Simulation summary

Within DD-RSH-CAM, magnesium aluminium oxide in P4_122 is found to have a calculated excess of the least direct gap over the band gap by DD-RSH-CAM of 0.00 eV.